DFT results

ωB97X-D3(BJ) predicts that gaseous Cr(OH)2⁻ (sextet, anion of: dihydroxochromium) has a Hirshfeld charge on the Cr atom of 0.00 e, a Hirshfeld charge on each hydroxo ligand of -0.50 e, a Hirshfeld spin population on the Cr atom of 4.79 and a Hirshfeld spin population on each hydroxo ligand of 0.11.
r2SCAN + T-matrix and Boltzmann transport gives the B$_{Ga}$ defect in GaInZnO$_4$ (#160) (chemically ordered cell, 1E20 defects/cc, each of charge +2, B relaxes away from the substitutional site, carrier scattering of phonons omitted) (remark: this method missed its lab check on dopants that give free carriers; the defect's scattering is probably a little low; the real, disordered material conducts heat much less well) a mean phonon-defect scattering rate (0.5 THz) of 0.098 ns⁻¹, a mean phonon-defect scattering rate (1 THz) of 1.5 ns⁻¹, a mean phonon-defect scattering rate (1.5 THz) of 9.0 ns⁻¹, a mean phonon-defect scattering rate (2 THz) of 38 ns⁻¹, a mean phonon-defect scattering rate (3 THz) of 92 ns⁻¹ and a mean phonon-defect scattering rate (4 THz) of 98 ns⁻¹.
DD-r2SCAN gives the Mg$_{i}$ defect in Si (ground-state configuration in each charge state) (remark: unreliable, as a carrier is only weakly bound) a slope of the formation energy with tensile biaxial strain in the (001) plane (charge 0) of -79 meV/% and a slope of the formation energy with tensile strain under uniaxial stress along [110] (charge 0) of -37 meV/%.
G0W0 from r2SCAN + r2SCAN relaxation energies gives the P$_{i}$ defect in cubic Dy$_2$O$_3$ (remark: a lower state may be missing; an unsure finite-size correction; the host's gap may be too narrow; not converged with the cell's size; not checked against measurements; 4f levels left out) a transition level above valence band (+3/+1) of 3.44 eV.